First-principles data

Calculations on Pd on Zr's site in monoclinic ZrO2 [P21/c] (charge -1, spin 1/2, about C1 symmetry, nucleus: Zr with 7 O at 2.00 to 2.32 Å, 3.94 Å from the atom with the most spin) with r2SCAN on HSE06 geometries (remark: hardly checked against measurements for such a metal; the isotropic part lacks core polarization; in a test radical the isotropic part was over 25% off the all-electron value) yield a b(⁹¹Zr) (axial hf coupling, A∥ = a + 2b) of -1.39 MHz.